surface-fluorinated (1̄11)-oriented monoclinic HfO₂ (fluorine areal density 18.3 nm⁻²), N atom (bonded to 2 N, and to Hf of the surface) of intact adsorbed benzotriazole, coverage 0.76 per nm² / r²SCAN+rVV10 (remark: the surface is metastable, as it has a lower form; a bond of the surface opens) / minimum N–N bond length: 1.30 angstrom / longest N–N bond: 1.32 angstrom / nitrogen–hafnium bond distance to the surface: 2.55 angstrom / height above the topmost non-hydrogen atom of the adsorbate-free surface: -0.2 angstrom